Calculated properties

When the band of the torsion of OH bonded to Si (2 modes per cell) at the reacting site after the step O-H* + MoCl5 → O-MoCl4* + HCl on hydroxylated α-cristobalite SiO2(101) (single silanols, 4.9 OH/nm²) (1.6 nm² cell) is calculated with r²SCAN+rVV10 (remark: such values missed their lab check in r2SCAN+rVV10; the product may have lower forms; less sure, as it couples to atoms that were held), the min. harmonic freq. in the band is 471 cm^-1 and the ω_harm (highest mode of the band) is 500 cm^-1.